Calculated properties

Co5MnS8 in F-43m / r2SCAN / Co 3d orbital occupancy per atom 7.6 / occupied Co 3d band centre relative to the VBM -1.87 eV / Mn 3d orbital occupancy per atom 5.3 / occupied Mn 3d band centre relative to the VBM -2.89 eV / S 3p orbital occupancy per atom 4.6 / occupied S 3p band centre relative to the VBM -3.88 eV
FePt9Sn2 in P4/mmm / r2SCAN / Fe 3d orbital occupancy per atom 6.3 / occupied Fe 3d band center relative to the Fermi level -4.49 eV / Pt 5d orbital occupancy per atom 9.0 / occupied Pt 5d band center relative to the Fermi level -3.52 eV / Sn 5s orbital occupancy per atom 1.4 / occupied Sn 5s band center relative to the Fermi level -8.23 eV
La2GeB2O8 in Pbcn / r2SCAN / Ge 4p orbital occupancy per atom 1.0 / occupied Ge 4p band centre relative to the VBM -3.95 eV / B 2p orbital occupancy per atom 1.0 / occupied B 2p band centre relative to the VBM -4.96 eV / O 2p orbital occupancy per atom 4.9 / occupied O 2p band centre relative to the VBM -2.36 eV
K2CeSc2S6 in C2/m / r2SCAN+rVV10 / K 3p orbital occupancy per atom 6.0 / occupied K 3p band centre relative to the VBM -12.73 eV / Ce 5d orbital occupancy per atom 2.2 / Ce 4f orbital occupancy per atom 1.0 / occupied Ce 4f band centre relative to the VBM -0.62 eV / Sc 3d orbital occupancy per atom 1.6
InSiTe in R-3m / r2SCAN+rVV10 / In 5s orbital occupancy per atom 1.1 / occupied In 5s band centre relative to the VBM -6.17 eV / In 5p orbital occupancy per atom 1.8 / Si 3p orbital occupancy per atom 2.8 / occupied Si 3p band centre relative to the VBM -3.63 eV / Te 5s orbital occupancy per atom 1.7
SrLaAgGe in F-43m / r2SCAN / La 5d orbital occupancy per atom 2.2 / occupied La 5d band center relative to the Fermi level -2.33 eV / La 4f orbital occupancy per atom 0.2 / occupied La 4f band center relative to the Fermi level -1.42 eV / Ag 4d orbital occupancy per atom 9.8 / occupied Ag 4d band center relative to the Fermi level -5.26 eV
RaMnH9 in P63/mmc / r2SCAN / Mn 3d orbital occupancy per atom 6.2 / occupied Mn 3d band centre relative to the VBM -0.96 eV / H 1s orbital occupancy per atom 1.2 / occupied H 1s band centre relative to the VBM -2.00 eV
Sr3ZnAl4 in Pmmn / r2SCAN / Zn 3d orbital occupancy per atom 10 / occupied Zn 3d band center relative to the Fermi level -7.55 eV / Al 3p orbital occupancy per atom 2.8 / occupied Al 3p band center relative to the Fermi level -2.11 eV
Sr2Pd4Zn3In in P-4m2 / r2SCAN / Pd 4d orbital occupancy per atom 9.6 / occupied Pd 4d band center relative to the Fermi level -3.05 eV / Zn 3d orbital occupancy per atom 10 / occupied Zn 3d band center relative to the Fermi level -7.28 eV / In 5s orbital occupancy per atom 1.5 / occupied In 5s band center relative to the Fermi level -5.59 eV
Ba2ScHO3 in P4/nmm / r2SCAN / H 1s orbital occupancy per atom 1.6 / occupied H 1s band centre relative to the VBM -0.87 eV
GdLuCu2O2Te2 in P4mm / r2SCAN / Gd 5d orbital occupancy per atom 1.4 / occupied Gd 5d band centre relative to the VBM -4.79 eV / Gd 4f orbital occupancy per atom 7.1 / occupied Gd 4f band centre relative to the VBM -5.27 eV / Lu 5d orbital occupancy per atom 1.4 / occupied Lu 5d band centre relative to the VBM -4.89 eV
LaTcSi in P4/nmm / r2SCAN / Si 3p orbital occupancy per atom 2.8 / occupied Si 3p band center relative to the Fermi level -3.03 eV
Tl4GeSiS6 in P1 / r2SCAN+rVV10 / Si 3p orbital occupancy per atom 2.2 / S 3p orbital occupancy per atom 4.6 / occupied S 3p band centre relative to the VBM -2.39 eV
Tl2MgGeSe4 in I-42m / r2SCAN+rVV10 / Tl 6s orbital occupancy per atom 1.8 / occupied Tl 6s band centre relative to the VBM -4.56 eV / Tl 6p orbital occupancy per atom 1.1 / Ge 4s orbital occupancy per atom 1.3 / occupied Ge 4s band centre relative to the VBM -9.54 eV / Ge 4p orbital occupancy per atom 2.3
Sr2Zn4InGa3 in P-4m2 / r2SCAN / Ga 4s orbital occupancy per atom 1.5 / occupied Ga 4s band center relative to the Fermi level -6.19 eV / Ga 4p orbital occupancy per atom 3.2 / occupied Ga 4p band center relative to the Fermi level -2.28 eV
Rb2PuO3 in C2/m / r2SCAN+U / O 2p orbital occupancy per atom 4.9 / occupied O 2p band centre relative to the VBM -2.42 eV
Ba2AuAl7 in P-4m2 / r2SCAN / Ba 5p orbital occupancy per atom 5.9 / occupied Ba 5p band center relative to the Fermi level -13.34 eV / Au 5d orbital occupancy per atom 9.6 / occupied Au 5d band center relative to the Fermi level -4.94 eV / Al 3p orbital occupancy per atom 2.4 / occupied Al 3p band center relative to the Fermi level -2.76 eV
PbMgHgF6 in P-31c / r2SCAN / Pb 6s orbital occupancy per atom 1.9 / occupied Pb 6s band centre relative to the VBM -4.37 eV / Pb 6p orbital occupancy per atom 0.6 / occupied Pb 6p band centre relative to the VBM -3.39 eV / Hg 5d orbital occupancy per atom 9.9 / occupied Hg 5d band centre relative to the VBM -4.18 eV
HfNb2B6 in P6/mmm / r2SCAN / Hf 5d orbital occupancy per atom 3.1 / occupied Hf 5d band center relative to the Fermi level -4.89 eV / Nb 4d orbital occupancy per atom 4.1 / occupied Nb 4d band center relative to the Fermi level -4.41 eV / B 2p orbital occupancy per atom 2.5 / occupied B 2p band center relative to the Fermi level -6.01 eV
Ti2Cr in Cmcm / r2SCAN / Ti 3d orbital occupancy per atom 2.9 / occupied Ti 3d band center relative to the Fermi level -1.43 eV / Cr 3d orbital occupancy per atom 4.9 / occupied Cr 3d band center relative to the Fermi level -2.47 eV
Dy6CoTe2 in P-62m / r2SCAN+rVV10 / Dy 5d orbital occupancy per atom 2.2 / occupied Dy 5d band center relative to the Fermi level -1.72 eV / Co 3d orbital occupancy per atom 7.9 / occupied Co 3d band center relative to the Fermi level -1.80 eV / Te 5s orbital occupancy per atom 1.6 / occupied Te 5s band center relative to the Fermi level -12.60 eV
Rb2HgSnTe4 in I-42m / r2SCAN+rVV10 / Rb 4p orbital occupancy per atom 6.0 / occupied Rb 4p band centre relative to the VBM -10.94 eV / Hg 5d orbital occupancy per atom 10 / occupied Hg 5d band centre relative to the VBM -6.32 eV / Sn 5s orbital occupancy per atom 1.4 / occupied Sn 5s band centre relative to the VBM -7.50 eV
UTc2Cu in P4/mmm / r2SCAN / U 6d orbital occupancy per atom 3.4 / occupied U 6d band center relative to the Fermi level -3.11 eV / U 5f orbital occupancy per atom 2.9 / occupied U 5f band center relative to the Fermi level -1.36 eV / Tc 4d orbital occupancy per atom 6.0 / occupied Tc 4d band center relative to the Fermi level -2.31 eV
Ca2Pt4ZnSb3 in P-4m2 / r2SCAN / Sb 5p orbital occupancy per atom 3.8 / occupied Sb 5p band center relative to the Fermi level -4.15 eV
Hf2Ta2Ir in I4/mmm / r2SCAN / Hf 5d orbital occupancy per atom 3.0 / occupied Hf 5d band center relative to the Fermi level -2.34 eV / Ta 5d orbital occupancy per atom 4.1 / occupied Ta 5d band center relative to the Fermi level -1.61 eV / Ir 5d orbital occupancy per atom 8.0 / occupied Ir 5d band center relative to the Fermi level -3.26 eV
TaNi9Sn2 in P4/mmm / r2SCAN / Sn 5p orbital occupancy per atom 3.0 / occupied Sn 5p band center relative to the Fermi level -4.80 eV
Sr2Rh4PdSb3 in P-4m2 / r2SCAN / Sb 5p orbital occupancy per atom 3.5 / occupied Sb 5p band center relative to the Fermi level -3.84 eV
BaZrSi2O7 in P21/c / r2SCAN / Ba 5p orbital occupancy per atom 5.9 / occupied Ba 5p band centre relative to the VBM -10.14 eV / Zr 4d orbital occupancy per atom 1.7 / occupied Zr 4d band centre relative to the VBM -3.15 eV / Si 3p orbital occupancy per atom 0.9 / occupied Si 3p band centre relative to the VBM -3.88 eV
C11H12N2O9 in P-1 / r2SCAN+rVV10 / C 2p orbital occupancy per atom 2.5 / occupied C 2p band centre relative to the VBM -5.27 eV / H 1s orbital occupancy per atom 0.6 / occupied H 1s band centre relative to the VBM -5.50 eV / O 2p orbital occupancy per atom 4.4 / occupied O 2p band centre relative to the VBM -3.99 eV
Tl2Pb2NpO6 in C2/m / r2SCAN+U / Tl 6s orbital occupancy per atom 1.8 / occupied Tl 6s band centre relative to the VBM -3.45 eV / Tl 6p orbital occupancy per atom 0.6 / occupied Tl 6p band centre relative to the VBM -2.82 eV / Pb 6s orbital occupancy per atom 1.8 / occupied Pb 6s band centre relative to the VBM -5.70 eV
BaSr2CaPd in P4/mmm / r2SCAN / Ba 5p orbital occupancy per atom 6.0 / occupied Ba 5p band center relative to the Fermi level -14.92 eV / Pd 4d orbital occupancy per atom 9.7 / occupied Pd 4d band center relative to the Fermi level -2.88 eV
ScFe3Ge2 in P63/mmc / r2SCAN / Sc 3d orbital occupancy per atom 2.0 / occupied Sc 3d band center relative to the Fermi level -2.09 eV / Fe 3d orbital occupancy per atom 6.8 / occupied Fe 3d band center relative to the Fermi level -2.68 eV / Ge 4s orbital occupancy per atom 1.5 / occupied Ge 4s band center relative to the Fermi level -9.53 eV